r2SCAN meta-GGA predicts that Bi3(Se2O5)(SeO3)3F (P21) has an O 2p electron count per atom (filled states) of 4.9, a DOS-weighted average of E − E_VBM over occupied O 2p states of -2.67 eV, a F 2p electron count per atom (filled states) of 5.6 and a DOS-weighted average of E − E_VBM over occupied F 2p states of -3.41 eV.
r2SCAN+rVV10 gives SnYRbTe3 (P2_1/m, no. 11) a Te 5s electron count per atom (filled states) of 1.8, a DOS-weighted average of E − E_VBM over occupied Te 5s states of -10.69 eV, a Te 5p electron count per atom (filled states) of 4.6 and a DOS-weighted average of E − E_VBM over occupied Te 5p states of -2.09 eV.
r2SCAN+rVV10 predicts that C11H6ClN4O3Re (P-1) has a N 2p electron count per atom (filled states) of 3.3, a DOS-weighted average of E − E_VBM over occupied N 2p states of -5.01 eV, a H 1s electron count per atom (filled states) of 0.6, a DOS-weighted average of E − E_VBM over occupied H 1s states of -6.56 eV, a Cl 3p electron count per atom (filled states) of 5.6 and a DOS-weighted average of E − E_VBM over occupied Cl 3p states of -1.75 eV.
r2SCAN meta-GGA gives Ga3Ti5Zr (P6_3/mcm, no. 193) a Zr 4d electron count per atom (filled states) of 3.3, a normalized first moment of the occupied Zr 4d projected density of states about EF of -1.58 eV, a Ti 3d electron count per atom (filled states) of 2.9, a normalized first moment of the occupied Ti 3d projected density of states about EF of -1.39 eV, a Ga 4s electron count per atom (filled states) of 1.2 and a normalized first moment of the occupied Ga 4s projected density of states about EF of -6.81 eV.
r2SCAN meta-GGA gives Ga3RhCa3Ge2 (P-62m, no. 189) a Rh 4d electron count per atom (filled states) of 8.5, a normalized first moment of the occupied Rh 4d projected density of states about EF of -2.04 eV, a Ga 4s electron count per atom (filled states) of 1.2, a normalized first moment of the occupied Ga 4s projected density of states about EF of -6.35 eV, a Ga 4p electron count per atom (filled states) of 2.3 and a normalized first moment of the occupied Ga 4p projected density of states about EF of -3.03 eV.
r2SCAN meta-GGA predicts that Hg2Au2RbCs (P-3m1, no. 164) has a Cs 5p electron count per atom (filled states) of 6.0, a normalized first moment of the occupied Cs 5p projected density of states about EF of -9.99 eV, a Rb 4p electron count per atom (filled states) of 6.0, a normalized first moment of the occupied Rb 4p projected density of states about EF of -12.36 eV, an Au 5d electron count per atom (filled states) of 9.9 and a normalized first moment of the occupied Au 5d projected density of states about EF of -3.95 eV.
r2SCAN meta-GGA predicts that Ir2HfScLa (I-4m2, no. 119) has a Hf 5d electron count per atom (filled states) of 2.9, a normalized first moment of the occupied Hf 5d projected density of states about EF of -2.55 eV, an Ir 5d electron count per atom (filled states) of 8.0 and a normalized first moment of the occupied Ir 5d projected density of states about EF of -3.03 eV.
r2SCAN meta-GGA gives PdIrLa2 (Amm2, no. 38) a Pd 4d electron count per atom (filled states) of 9.2 and a normalized first moment of the occupied Pd 4d projected density of states about EF of -3.49 eV.
r2SCAN meta-GGA predicts that V2Se3 (P21/m) has a V 3d electron count per atom (filled states) of 3.7, a normalized first moment of the occupied V 3d projected density of states about EF of -2.15 eV, a Se 4p electron count per atom (filled states) of 4.6 and a normalized first moment of the occupied Se 4p projected density of states about EF of -3.57 eV.
r2SCAN meta-GGA gives GaZnAgSc (F-43m, no. 216) a Sc 3d electron count per atom (filled states) of 2.2, a normalized first moment of the occupied Sc 3d projected density of states about EF of -2.21 eV, an Ag 4d electron count per atom (filled states) of 9.8, a normalized first moment of the occupied Ag 4d projected density of states about EF of -5.52 eV, a Zn 3d electron count per atom (filled states) of 10 and a normalized first moment of the occupied Zn 3d projected density of states about EF of -7.90 eV.
r2SCAN meta-GGA predicts that HfSc2Ag2S6 (P-31m, no. 162) has an Ag 4d electron count per atom (filled states) of 9.8, a DOS-weighted average of E − E_VBM over occupied Ag 4d states of -3.16 eV, a Sc 3d electron count per atom (filled states) of 1.7, a Hf 5d electron count per atom (filled states) of 2.6, a S 3p electron count per atom (filled states) of 4.8 and a DOS-weighted average of E − E_VBM over occupied S 3p states of -2.78 eV.
r2SCAN meta-GGA predicts that Ca3Pd2Au2 (C2/m) has a Pd 4d electron count per atom (filled states) of 9.7, a normalized first moment of the occupied Pd 4d projected density of states about EF of -2.97 eV, an Au 5d electron count per atom (filled states) of 9.8 and a normalized first moment of the occupied Au 5d projected density of states about EF of -4.61 eV.